Computed values

Compound, Case, Functional, Remark, Result
the aqueous equilibrium [Sc(H2O)7]³⁺ + C2H4NO2⁻ ⇌ [Sc(C2H5NO2)(OH)(H2O)4]²⁺ + 2 H2O, "ligand, in any protonation state: glycinate", ωB97M-V/SMD//B3LYP-D4 with 12 explicit outer waters plus a DLPNO-CCSD(T) correction found without them, the same calculation in ωB97M-V/SMD missed its lab check; the method's mean absolute error on like measurements is 2.3 log units, log10 of the complex formation constant at 25 °C 8.8
ligand substitution in water ([Ag(H₂O)₅]⁺ + C₂O₄²⁻ ⇄ [Ag(C₂O₄)(H₂O)₂]⁻ + 3 H₂O), "ligand, in any protonation state: oxalate", ωB97M-V/C-PCM//B3LYP-D4 with no outer waters, the same calculation in ωB97M-V/SMD missed its lab check; a structure keeps a stray imaginary mode, log10 of the complex formation constant at 25 °C 8.9
binding of Cl⁻ to [CoCl(H₂O)₅]²⁺ in aqueous solution to form [CoCl₂(H₂O)₄]⁺ and H₂O, -, PBE0-D3(BJ)/SMD//B3LYP-D4 with no outer waters, "the same calculation in ωB97M-V/SMD missed its lab check; the method's mean absolute error on like measurements is 8.8 log units; a closed shell was kept, though an open one is lower", log10 of the complex formation constant at 25 °C 11.0
[Ba(H₂O)₉]²⁺ + C₂H₄NO₂⁻ = [Ba(C₂H₄NO₂)(H₂O)₈]⁺ + H₂O (aqueous), "ligand, in any protonation state: glycinate", PBE0-D3(BJ)/SMD//B3LYP-D4 with no outer waters, the same calculation in ωB97M-V/SMD missed its lab check; the method's mean absolute error on like measurements is 8.8 log units, log10 of the complex formation constant at 25 °C 3.1
formation of [Fe(C₂H₄N₄)(OH)(H₂O)₄]²⁺ from [Fe(H₂O)₆]³⁺ and C₂H₃N₄⁻ in aqueous solution with release of H₂O, "ligand, in any protonation state: 3-amino-1,2,4-triazole", r²SCAN-D4/SMD//B3LYP-D4 with no outer waters, the same calculation in ωB97M-V/SMD missed its lab check; the method's mean absolute error on like measurements is 8.8 log units, log10 of the complex formation constant at 25 °C 30.5
SO₄²⁻ binding to [In(H₂O)₆]³⁺ in water to give [In(SO₄)(H₂O)₅]⁺ with release of H₂O, "ligand, in any protonation state: sulfate", ωB97M-V/SMD//B3LYP-D4 with no outer waters, this method missed its lab check; the method's mean absolute error on like measurements is 8.1 log units, log10 of the complex formation constant at 25 °C 15.5; standard molar Gibbs energy of reaction at 25 °C -88.5 kJ/mol
[Ru(C₂H₃O₂)(H₂O)₅]²⁺ + C₂H₃O₂⁻ = [Ru(C₂H₃O₂)₂(H₂O)₄]⁺ + H₂O (aqueous), "ligand, in any protonation state: acetate", ωB97M-V/SMD//B3LYP-D4 with no outer waters, this method missed its lab check; the method's mean absolute error on like measurements is 8.1 log units, log10 of the complex formation constant at 25 °C 12.7; standard molar Gibbs energy of reaction at 25 °C -72.3 kJ/mol
reaction [Co(NH₃)₃(H₂O)₃]³⁺ + NH₃ ⇌ [Co(NH₃)₄(H₂O)₂]³⁺ + H₂O in aqueous solution, -, r²SCAN-D4/SMD//B3LYP-D4 with 12 explicit outer waters, the same calculation in ωB97M-V/SMD missed its lab check; the method's mean absolute error on like measurements is 1.9 log units; a species may have a lower form, log10 of the complex formation constant at 25 °C 6.8
aqueous equilibrium [CeF6]²⁻ + F⁻ ⇌ [CeF7]³⁻, -, PBE0-D3(BJ)/SMD//B3LYP-D4 with 12 explicit outer waters, the same calculation in ωB97M-V/SMD missed its lab check; the method's mean absolute error on like measurements is 2.2 log units, log10 of the complex formation constant at 25 °C -1.0
the aqueous equilibrium [Co(H2O)6]²⁺ + I⁻ ⇌ [CoI(H2O)5]⁺ + H2O, -, r²SCAN-D4/SMD//B3LYP-D4 with no outer waters, the same calculation in ωB97M-V/SMD missed its lab check; the method's mean absolute error on like measurements is 8.8 log units, log10 of the complex formation constant at 25 °C 3.7
the aqueous equilibrium [Cu(H2O)6]²⁺ + C6H4NO2⁻ ⇌ [Cu(C6H4NO2)(H2O)4]⁺ + 2 H2O, "ligand, in any protonation state: picolinate", LC-ωPBE-D3(BJ)/SMD//B3LYP-D4 with no outer waters, the same calculation in ωB97M-V/SMD missed its lab check; the method's mean absolute error on like measurements is 8.8 log units, log10 of the complex formation constant at 25 °C 19.3
NO₃⁻ binding to [Ag(H₂O)₅]⁺ in water to give [Ag(NO₃)(H₂O)₃] with release of 2 H₂O, "ligand, in any protonation state: nitrate", r²SCAN-D4/SMD//B3LYP-D4 with no outer waters, the same calculation in ωB97M-V/SMD missed its lab check; the method's mean absolute error on like measurements is 8.8 log units; a structure keeps a stray imaginary mode, log10 of the complex formation constant at 25 °C 1.5
the aqueous equilibrium [FeF5(H2O)]²⁻ + F⁻ ⇌ [FeF6]³⁻ + H2O, -, PBE0-D3(BJ)/SMD//B3LYP-D4 with no outer waters, the same calculation in ωB97M-V/SMD missed its lab check; the method's mean absolute error on like measurements is 8.8 log units, log10 of the complex formation constant at 25 °C 4.9
binding of F⁻ to [TiF₄(H₂O)₂]⁻ in water to give [TiF₅(H₂O)]²⁻ and H₂O, -, ωB97M-V/C-PCM//B3LYP-D4 with no outer waters, the same calculation in ωB97M-V/SMD missed its lab check, log10 of the complex formation constant at 25 °C 8.4
displacement of 3 H₂O from [Cu(H₂O)₆]²⁺(aq) by C₃H₁₀N₂(aq) to form [Cu(C₃H₁₀N₂)(H₂O)₃]²⁺(aq), "ligand, in any protonation state: 1,3-diaminopropane", r²SCAN-D4/SMD//B3LYP-D4 with no outer waters, the same calculation in ωB97M-V/SMD missed its lab check; the method's mean absolute error on like measurements is 8.8 log units; a structure keeps a stray imaginary mode, log10 of the complex formation constant at 25 °C 20.2
H₂P₂O₇²⁻ binding to [Ru(H₂O)₆]³⁺ in water to give [Ru(H₂P₂O₇)(H₂O)₅]⁺ with release of H₂O, "ligand, in any protonation state: pyrophosphate", LC-ωPBE-D3(BJ)/SMD//B3LYP-D4 with no outer waters, the same calculation in ωB97M-V/SMD missed its lab check; the method's mean absolute error on like measurements is 8.8 log units, log10 of the complex formation constant at 25 °C 20.4
the aqueous equilibrium [YF(H2O)7]²⁺ + F⁻ ⇌ [YF2(H2O)6]⁺ + H2O, -, ωB97M-V/SMD//B3LYP-D4 with 12 explicit outer waters plus a DLPNO-CCSD(T) correction found without them, the same calculation in ωB97M-V/SMD missed its lab check; the method's mean absolute error on like measurements is 2.3 log units, log10 of the complex formation constant at 25 °C 4.6
HPO₄²⁻ binding to [Co(H₂O)₆]³⁺ in water to give [Co(HPO₄)(H₂O)₅]⁺ with release of H₂O, "ligand, in any protonation state: phosphate", LC-ωPBE-D3(BJ)/SMD//B3LYP-D4 with no outer waters, the same calculation in ωB97M-V/SMD missed its lab check; the method's mean absolute error on like measurements is 8.8 log units, log10 of the complex formation constant at 25 °C 27.1
displacement of 2 H₂O from [Cu(C₂H₃N₃)(H₂O)₅]²⁺(aq) by C₂H₃N₃(aq) to form [Cu(C₂H₃N₃)₂(H₂O)₃]²⁺(aq), "ligand, in any protonation state: 1,2,4-triazole", r²SCAN-D4/SMD//B3LYP-D4 with no outer waters, the same calculation in ωB97M-V/SMD missed its lab check; the method's mean absolute error on like measurements is 8.8 log units, log10 of the complex formation constant at 25 °C 2.5
ligand exchange [Pb(H₂O)₆]²⁺ + C₃H₂O₄²⁻ ⇄ [Pb(C₃H₂O₄)(H₂O)₃]⁰ + 3 H₂O in aqueous medium, "ligand, in any protonation state: malonate", r²SCAN-D4/SMD//B3LYP-D4 with 12 explicit outer waters, the same calculation in ωB97M-V/SMD missed its lab check; the method's mean absolute error on like measurements is 1.9 log units, log10 of the complex formation constant at 25 °C 6.9
[CoCl(H₂O)₅]⁺ + Cl⁻ ⇌ [CoCl₂(H₂O)₄] + H₂O in water, -, r²SCAN-D4/SMD//B3LYP-D4 with 12 explicit outer waters, the same calculation in ωB97M-V/SMD missed its lab check; the method's mean absolute error on like measurements is 1.9 log units, log10 of the complex formation constant at 25 °C -1.8
reaction [Cu(C₂H₇NO)(H₂O)]⁺ + C₂H₇NO ⇌ [Cu(C₂H₇NO)₂]⁺ + H₂O in aqueous solution, "ligand, in any protonation state: ethanolamine", ωB97M-V/SMD//B3LYP-D4 with 12 explicit outer waters, this method missed its lab check; the method's mean absolute error on like measurements is 1.8 log units, log10 of the complex formation constant at 25 °C 6.0; standard molar Gibbs energy of reaction at 25 °C -34.1 kJ/mol
ligand exchange [Cu(H₂O)₆]²⁺ + C₂H₆O₇P₂²⁻ ⇄ [Cu(C₂H₆O₇P₂)(H₂O)₃]⁰ + 3 H₂O in aqueous medium, "ligand, in any protonation state: 1-hydroxyethane-1,1-diphosphonate", ωB97M-V/SMD//B3LYP-D4 with no outer waters, this method missed its lab check; the method's mean absolute error on like measurements is 8.1 log units, log10 of the complex formation constant at 25 °C 17.3; standard molar Gibbs energy of reaction at 25 °C -98.5 kJ/mol
ligand exchange [Fe(H₂O)₆]²⁺ + C₆H₄O₂²⁻ ⇄ [Fe(C₆H₄O₂)(H₂O)₄]⁰ + 2 H₂O in aqueous medium, "ligand, in any protonation state: catecholate", PBE0-D3(BJ)/SMD//B3LYP-D4 with 12 explicit outer waters, the same calculation in ωB97M-V/SMD missed its lab check; the method's mean absolute error on like measurements is 2.2 log units, log10 of the complex formation constant at 25 °C 15.0